Computed values

We ran LDA on Sr/Ta co-doped tetragonal Hf0.5Zr0.5O2 (P42/nmc) with 3.12% Sr and 6.25% Ta on the cation sites (fully relaxed Zr15Hf14Ta2SrO64 supercell, one special quasi-random structure) (remark: not checked against measurements; the tetragonal cell is distorted, and is tetragonal only on average) and found that its direction-averaged optical permittivity is 5.41.

When tetragonal (P42/nmc) HfO2 with La on 3.12% of the cation sites, Y on 3.12% of the cation sites and compensating vacancies on 1.56% of the O sites (stress-free, one quasi-random Hf30LaYO63 cell) is calculated with r2SCAN+rVV10 (remark: not checked against measurements; the tetragonal cell is distorted, and is tetragonal only on average), the direction-averaged optical permittivity is 4.71.

When Sr-Ta co-doped m-HfO2 (P21/c), 3.12 cat% Sr and 6.25 cat% Ta (fully relaxed Hf29Ta2SrO64 supercell, one special quasi-random structure) is calculated with PBEsol (remark: not checked against measurements), the direction-averaged optical permittivity is 5.00.

When polar orthorhombic (Pca21) HfO2 with Sc on 3.12% of the cation sites and P on 3.12% of the cation sites (stress-free, one quasi-random Hf30ScPO64 cell) is calculated with r2SCAN+rVV10 (remark: not checked against measurements), the direction-averaged optical permittivity is 4.66.

We ran LDA on Hf0.5Zr0.5O2 (polar orthorhombic, No. 29) doped with Sr and Ta on 6.25% and 12.5% of the cation sites respectively (fully relaxed Hf13Zr13Ta4Sr2O64 supercell, one special quasi-random structure) (remark: not checked against measurements) and found that its direction-averaged optical permittivity is 5.37.

When tetragonal (P42/nmc) Hf0.5Zr0.5O2 with Ta on 12.5% of the cation sites and N on 6.25% of the anion sites (stress-free, one quasi-random Hf14Zr14Ta4O60N4 cell) is calculated with r²SCAN (remark: not checked against measurements; the tetragonal cell is distorted, and is tetragonal only on average), the direction-averaged optical permittivity is 5.16.

We ran LDA on Al/P co-doped tetragonal Hf0.5Zr0.5O2 (P42/nmc) with 6.25% Al and 6.25% P on the cation sites (fully relaxed Hf14Zr14Al2P2O64 supercell, one special quasi-random structure) (remark: not checked against measurements; the tetragonal cell is distorted, and is tetragonal only on average) and found that its direction-averaged optical permittivity is 5.08.

When HfO2 (polar orthorhombic, No. 29) doped with Al and W on 6.25% and 3.12% of the cation sites respectively (fully relaxed Hf29Al2WO64 supercell, one special quasi-random structure) is calculated with r2SCAN+rVV10 (remark: not checked against measurements), the direction-averaged optical permittivity is 4.74.

We ran HSE06 on Y/P co-doped tetragonal HfO2 (P42/nmc) with 3.12% Y and 3.12% P on the cation sites (fully relaxed Hf30YPO64 supercell, one special quasi-random structure) (remark: not checked against measurements; the tetragonal cell is distorted, and is tetragonal only on average; the cell is held, and may deform if free) and found that its direction-averaged optical permittivity is 4.36.

When Mg-doped tetragonal (P42/nmc) Hf0.75Zr0.25O2 with Mg on 6.25% of cation sites and compensating vacancies on 3.12% of O sites (fully relaxed Hf23Zr7Mg2O62 supercell, one special quasi-random structure) is calculated with PBEsol (remark: not checked against measurements; the tetragonal cell is distorted, and is tetragonal only on average), the direction-averaged optical permittivity is 5.08.

We ran r²SCAN on Ba/Nb co-doped tetragonal Hf0.5Zr0.5O2 (P42/nmc) with 6.25% Ba and 12.5% Nb on the cation sites (fully relaxed Hf13Zr13Nb4Ba2O64 supercell, one special quasi-random structure) (remark: not checked against measurements; the tetragonal cell is distorted, and is tetragonal only on average; the cell is held, and may deform if free) and found that its direction-averaged optical permittivity is 4.85.

When tetragonal Hf0.5Zr0.5O2 (P42/nmc) with cation sites 3.12% occupied by Mg and O sites 1.56% vacant for compensation and 1.56% vacant uncompensated (fully relaxed Zr16Hf15MgO62 supercell, one special quasi-random structure) is calculated with PBEsol (remark: not checked against measurements; the cell is held, and may deform if free), the direction-averaged optical permittivity is 5.53.

When tetragonal (P42/nmc) HfO2 with Gd on 12.5% of the cation sites and F on 6.25% of the anion sites (stress-free, one quasi-random Hf28Gd4O60F4 cell) is calculated with r2SCAN+rVV10 (remark: not checked against measurements; the tetragonal cell is distorted, and is tetragonal only on average), the direction-averaged optical permittivity is 4.56.

When Ba-doped tetragonal (P42/nmc) Hf0.5Zr0.5O2 with Ba on 6.25% of cation sites and compensating vacancies on 3.12% of O sites (in-plane lattice fixed to the polar phase's (111) plane at 0% biaxial strain, most stable orientation of this phase, one Hf15Zr15Ba2O62 special quasirandom structure) is calculated with r²SCAN (remark: not checked against measurements; the tetragonal cell is distorted, and is tetragonal only on average), the direction-averaged optical permittivity is 4.80.

We ran PBEsol on ZrO2 in the polar orthorhombic Pca2_1 structure with N substituted on 1.56% and Cl on 1.56% of the anion sites (no external stress, supercell composition Zr32O62NCl) (remark: not checked against measurements) and found that its direction-averaged optical permittivity is 5.61.

We ran HSE06 on La/P co-doped tetragonal Hf0.5Zr0.5O2 (P42/nmc) with 3.12% La and 3.12% P on the cation sites (fully relaxed Hf15Zr15LaPO64 supercell, one special quasi-random structure) (remark: not checked against measurements; the tetragonal cell is distorted, and is tetragonal only on average) and found that its direction-averaged optical permittivity is 4.50.

When Pca2₁ HfO2 with 18.8% Pr on cation sites, compensated by vacancies on 4.69% of O sites (fully relaxed Hf26Pr6O61 supercell, one special quasi-random structure) is calculated with r²SCAN (remark: not checked against measurements; the polar phase is strongly distorted), the direction-averaged optical permittivity is 4.58.

When Ba/Mo co-doped tetragonal ZrO2 (P42/nmc) with 3.12% Ba and 3.12% Mo on the cation sites (fully relaxed Zr30BaMoO64 supercell, one special quasi-random structure) is calculated with r²SCAN (remark: not checked against measurements), the direction-averaged optical permittivity is 5.07.

We ran LDA on HfO2 (tetragonal, P42/nmc) with [La] = 12.5% of cation sites, compensating [V_O] = 3.12% of O sites and the dopants filling consecutive cation planes normal to the FE-phase b axis one by one (no external stress, supercell composition Hf28La4O62) (remark: not checked against measurements; the tetragonal cell is distorted, and is tetragonal only on average) and found that its direction-averaged optical permittivity is 5.14.

When monoclinic P21/c HfO2 with 3.12% anion-site C doping and 3.12% of O sites vacant for charge compensation (no external stress, supercell composition Hf32C2O60) is calculated with LDA (remark: not checked against measurements), the direction-averaged optical permittivity is 5.21.

We ran HSE06 on Gd-doped tetragonal (P42/nmc) Hf0.25Zr0.75O2 with Gd on 6.25% of cation sites and compensating vacancies on 1.56% of O sites (fully relaxed Zr23Hf7Gd2O63 supercell, one special quasi-random structure) (remark: not checked against measurements) and found that its direction-averaged optical permittivity is 4.60.

When cation–anion co-doped tetragonal HfO2 (P42/nmc) with Y on 6.25% of cation sites and H on 3.12% of anion sites (fully relaxed Hf30Y2O62H2 supercell, one special quasi-random structure) is calculated with PBEsol (remark: not checked against measurements), the direction-averaged optical permittivity is 5.17.